DFT results

| compound | symmetry | method | remark | result |
|---|---|---|---|---|
| tetragonal BIT (101) surface | - | band alignment in G0W0 (on r²SCAN's bands) | a learned potential puts a cut that couldn't be used 0.13 J/m² lower; the crystal distorts in a learned potential | ionisation energy of the most stable surface (G₀W₀) 6.09 eV; one-shot GW electron affinity at the most stable facet 3.34 eV |
| Au7Sb | Fm-3m, cubic | DFT-r2SCAN | - | ΔEf 0.1 eV per atom |
| MnCu47Sn16 | Cm | DFT-r2SCAN | - | V/N 14 Å³ per atom |
| Ti4SiN2 (130) surface | Cmcm, orthorhombic | BEEF-vdW, on RPBE's structures | - | BEEF-vdW hydrogen adsorption energy E_ads -1.14 eV |